Computed values

Q: What does r2SCAN+SOC give for the point defect V_{As} (q = 0) (site 2 of 2) in orthorhombic Ga2Al2As3Sb (space group Cmm2) (vs. pure elements, 32 atoms/cell) (remark: doubtful: it includes the strain energy of another functional's geometry)?
A: The ΔEf is 3.66 eV.

Q: What does PBEsol give for CaPtSn (space group P-62m)?
A: The average volume per atom is 21.6 Å³ per atom.

Q: What does r2SCAN give for N substituting for O (next to 2 Bi and 1 In) in InBiO4 (space group P2/c) (1 in 16)?
A: The a-axis length is 4.932 angstrom, the unit-cell parameter b is 5.923 angstrom, the c is 5.428 angstrom, the average bond length at the dopant site (3 nearest neighbors) is 2.201 angstrom and the ΔV/V (per-atom volumes) is 1.159 %.

Task: estimate the optB88-vdW result for RbO8 (space group C2/m) (remark: doubtful: the average over energy may be far from the value at the Fermi level itself, and can even change the other way).
Answer: electronic density of states near the Fermi level (within about 0.4 eV) 0.409 states/eV per atom

Task: estimate the SevenNet-0 (machine-learned potential) result for the point defect Au_{Sr} (q = 0) in tetragonal SrAuF4 (space group I4/mcm) (vs. pure elements, 24 atoms/cell).
Answer: ΔEf 9.65 eV

Task: estimate the r2SCAN result for the (101) surface of PdS (space group P42/mmc) (9.1 Å film).
Answer: specific surface energy 0.75 J m-2

Task: estimate the mBEEF result for the (11-20) hexagonal MgPt2Ga surface (space group P63/mmc) (10.6 Å thick film) (remark: doubtful: it includes the strain energy of another functional's geometry).
Answer: specific surface energy 1.34 J m-2

Q: What does SevenNet-l3i5 (machine-learned potential) give for the point defect O_{i} (q = 0) in cubic Ta3Pt (space group Pm-3n) (Ta-rich case, periodic cell with 32 atoms)?
A: The ΔEf is -1.07 eV.